Calculated properties

Q: What does MACE-MPA-0 (machine-learned potential) give for the (11$\bar{2}$0) facet of hexagonal GaPdSc (P$\bar{6}$m2, No. 187) (13.1 Å thick)?
A: The E$_{surf}$ is 1.31 J/m².

Q: What does EAM (force field) give for the (100) facet of tetragonal MoTa$_4$ (I4/m, No. 87) (14.6 Å thick)?
A: The E$_{surf}$ is 2.39 J/m².

Q: What does MACE-MPA-0 (machine-learned potential) give for the (001) surface of ZrNbSn (I4/mmm) (15.4 Å film)?
A: The E$_{surf}$ is 1.08 J/m².

Q: What does PBEsol give for the (111) facet of cubic In$_2$Sc$_6$O (Fm$\bar{3}$m, No. 225) (5.1 Å thick)?
A: The E$_{surf}$ is 1.38 J/m².

Q: What does PBEsol give for the (11$\bar{2}$0) facet of rhombohedral Cd$_3$MgS$_2$Se$_2$ (R3m, No. 160) (8.4 Å thick)?
A: The E$_{surf}$ is 0.40 J/m².

Q: What does vdW-DF3-opt1 give for the (100) facet of orthorhombic HgCaSrP$_2$ (Cmc2$_1$, No. 36) (8.5 Å thick) (remark: doubtful: it includes the strain energy of another functional's geometry)?
A: The E$_{surf}$ is 1.06 J/m².

Task: estimate the HSE06 result for the (11$\bar{2}$0) facet of rhombohedral HfYN$_2$ (R$\bar{3}$m, No. 166) (8.2 Å thick) (remark: doubtful: it includes the strain energy of another functional's geometry).
Answer: E$_{surf}$ 2.66 J/m²

Task: estimate the WC result for the (001) surface of Hf2CrN3 (Immm) (9.2 Å film) (remark: doubtful: it includes the strain energy of another functional's geometry).
Answer: E$_{surf}$ 2.99 J/m²

Task: estimate the HSE06 result for the (100) facet of monoclinic Co$_4$FeGe (C2/m, No. 12) (14.9 Å thick) (remark: doubtful: it includes the strain energy of another functional's geometry).
Answer: E$_{surf}$ 1.80 J/m²

Task: estimate the rMS-RPBEl result for the (001) facet of monoclinic Ru$_6$Ta$_5$Zr (P2/m, No. 10) (6.8 Å thick) (remark: doubtful: it includes the strain energy of another functional's geometry).
Answer: E$_{surf}$ 2.34 J/m²

Task: estimate the PBEsol result for the (0001) surface of Fe2Ga3 (P-3m1) (4.9 Å film).
Answer: E$_{surf}$ 1.74 J/m²

Task: estimate the PET-OMat-S (machine-learned potential) result for the (001) facet of tetragonal CuZrGe (P4/nmm, No. 129) (13.3 Å thick).
Answer: E$_{surf}$ 1.53 J/m²

Task: estimate the r2SCAN+rVV10+SOC result for the (001) facet of orthorhombic YGeBi (Cmcm, No. 63) (8.3 Å thick) (remark: doubtful: it includes the strain energy of another functional's geometry).
Answer: E$_{surf}$ 0.83 J/m²

Task: estimate the r2SCAN result for the (100) facet of tetragonal AgLi$_2$AsS$_4$ (I$\bar{4}$2m, No. 121) (11.1 Å thick).
Answer: E$_{surf}$ 0.51 J/m²

Task: estimate the r2SCAN result for the (100) facet of tetragonal NiCoScGe$_2$ (I$\bar{4}$m2, No. 119) (7.6 Å thick) (remark: doubtful: it includes the strain energy of another functional's geometry).
Answer: E$_{surf}$ 1.84 J/m²

Task: estimate the HSEsol+SOC result for the (10-10) surface of AuNiBi2 (P-3m1) (3.8 Å film) (remark: doubtful: it includes the strain energy of another functional's geometry).
Answer: E$_{surf}$ 0.43 J/m²

Q: What does PBEsol give for the (110) facet of tetragonal Cu$_4$PdMg$_5$ (P4/mmm, No. 123) (8.8 Å thick)?
A: The E$_{surf}$ is 1.11 J/m².

Q: What does r2SCAN+D3(BJ) give for the (100) facet of tetragonal Ca$_2$AsH (P4/nmm, No. 129) (10.9 Å thick)?
A: The E$_{surf}$ is 0.84 J/m².

Q: What does HSE06 give for the (010) facet of orthorhombic Al$_3$Cu$_2$CoZrSc$_2$ (Amm2, No. 38) (17.0 Å thick) (remark: doubtful: it includes the strain energy of another functional's geometry)?
A: The E$_{surf}$ is 1.51 J/m².

Task: estimate the PET-OMat-S (machine-learned potential) result for the (11$\bar{2}$0) facet of rhombohedral Sn$_6$InCu$_3$Au$_2$ (R$\bar{3}$, No. 148) (3.7 Å thick).
Answer: E$_{surf}$ 0.46 J/m²

Q: What does r2SCAN+SOC give for the (100) facet of tetragonal GaCu$_2$LaGe (P4/nmm, No. 129) (6.3 Å thick) (remark: doubtful: it includes the strain energy of another functional's geometry)?
A: The E$_{surf}$ is 1.37 J/m².

Q: What does HSE06 give for the (11$\bar{2}$0) facet of hexagonal LuFrS$_2$ (P6$_3$/mmc, No. 194) (6.0 Å thick)?
A: The E$_{surf}$ is 0.55 J/m².

Q: What does PBEsol give for the (001) facet of tetragonal Ni$_4$YAs$_2$ (P4$_2$/mnm, No. 136) (5.6 Å thick)?
A: The E$_{surf}$ is 1.79 J/m².

Task: estimate the MACE-MPA-0 (machine-learned potential) result for the (110) facet of double perovskite CdBa$_2$TeO$_6$ (11.8 Å thick).
Answer: E$_{surf}$ 0.90 J/m²

Q: What does HSE06 give for the (101) surface of YCoSb2 (P4/nmm) (7.8 Å film) (remark: doubtful: it includes the strain energy of another functional's geometry)?
A: The E$_{surf}$ is 0.80 J/m².

Task: estimate the r2SCAN result for the (100) facet of monoclinic MoW$_5$ (C2/m, No. 12) (14.2 Å thick).
Answer: E$_{surf}$ 4.34 J/m²

Task: estimate the PET-MAD-S 1.6 (machine-learned potential) result for the (111) surface of Pd6Zn2B (Fm-3m) (9.1 Å film).
Answer: E$_{surf}$ 1.40 J/m²

Task: estimate the HSEsol result for the (101) facet of tetragonal Ga$_4$Mn$_2$Y (I4/mmm, No. 139) (8.0 Å thick) (remark: doubtful: it includes the strain energy of another functional's geometry).
Answer: E$_{surf}$ 0.96 J/m²

Task: estimate the HSE06 result for the (11-20) surface of LiBaInCl6 (P312) (6.6 Å film).
Answer: E$_{surf}$ 0.13 J/m²

Q: What does PBEsol give for the (111) facet of cubic PtTl$_2$Cl$_6$ (Fm$\bar{3}$m, No. 225) (16.8 Å thick)?
A: The E$_{surf}$ is 0.06 J/m².

Q: What does HSE06 give for the (101) facet of tetragonal Fe$_8$Si (I4/mmm, No. 139) (6.2 Å thick) (remark: doubtful: it includes the strain energy of another functional's geometry)?
A: The E$_{surf}$ is 0.65 J/m².

Task: estimate the MEAM (force field) result for the (10$\bar{1}$0) facet of hexagonal NiMn$_5$ (P$\bar{6}$2m, No. 189) (7.4 Å thick).
Answer: E$_{surf}$ 1.60 J/m²